Calculated properties

Within r²SCAN+U, TiNb₃O₆ [R3̄] is found to have a magnetic moment of 0.00 μB/atom. AgBiGe₃Te₅ [R3m] was studied in r²SCAN+rVV10, where its magnetic moment equals 0.00 μB/atom. ThIn₂ [P6/mmm] was studied in GGA-PBE, where its magnetic moment equals 0.00 μB/atom. Li₆CoF₈ [Fm3̄m] was studied in r²SCAN+U, where its magnetic moment equals 0.00 μB/atom. Within HSE, Mg₂Zn₃SeS₄ [I4̄m2] is found to have a magnetic moment of 0.00 μB/atom. Within r²SCAN, BiAlO₃ [R3m] is found to have a magnetic moment of 0.00 μB/atom. Within r²SCAN, A15 Ta₃Sn is found to have a magnetic moment of 0.00 μB/atom. Within r²SCAN, RaSn₃ [P6₃/mmc] is found to have a magnetic moment of 0.00 μB/atom. Within r²SCAN, niobium(V) oxychloride [Ama2] is found to have a magnetic moment of 0.00 μB/atom. Within r²SCAN, YSc₃Ge₂C [I4mm] is found to have a magnetic moment of 0.00 μB/atom. Within HSE06+D3, InSeCl [R3m] is found to have a magnetic moment of 0.00 μB/atom. HgXe₃ [P6₃/mmc] was studied in r²SCAN+rVV10, where its magnetic moment equals 0.00 μB/atom. Within r²SCAN, LaOs [P63/mmc] is found to have a magnetic moment of 0.00 μB/atom. rubidium azide [C2/m] was studied in r²SCAN+rVV10, where its magnetic moment equals 0.00 μB/atom. Ba2ZnBr3Cl3 [P3] was studied in r²SCAN+rVV10, where its magnetic moment equals 0.00 μB/atom. KCu₂As₂ [I4/mmm] was studied in rev-vdW-DF2, where its magnetic moment equals 0.00 μB/atom.